Calculated properties

formula & symmetry & system & method & principal ¹³C hyperfine value (smallest in size) [MHz] & principal ¹³C hyperfine value (middle in size) [MHz] & principal ¹³C hyperfine value (largest in size) [MHz] & core-polarization part of the isotropic ¹³C hyperfine coupling [MHz] \\
\hline
C & Fd-3m & Pd on C's site, charge -2, spin 1, about C3v symmetry, nucleus: C with 4 C at 1.52 to 1.55 Å, 4.0 Å from the atom with the most spin, mean of 3 alike & HSE & 9.68 & 9.78 & 12.6 & -0.70 \\
4H-silicon carbide & - & F$_{C}$–Ti$_{Si}$ complex, 4H polytype, charge 0, spin 1/2, on the hexagonal site of Si and the quasi-cubic site of C, about Cs symmetry, nucleus: C with 4 Si at 1.89 to 1.93 Å, 3.48 Å from the atom with the most spin, mean of 2 alike & HSE & 23.7 & 24.0 & 32.4 & -2.21 \\